Task: estimate the HSE06 ΔSCF on r2SCAN+rVV10 geometries result for a Xe atom (no bond to the surface) of reacted XeF2 (split into Xe (with no bond to the surface), F (on Ga) and F (on As)) on bare GaAs(110) (coverage 0.74 per nm²) (remark: not checked against measurements; other products may be lower).
Answer: Xe 3d5/2 binding energy shift relative to Xe bonded to 2 F in gas-phase XeF2 -4.69 eV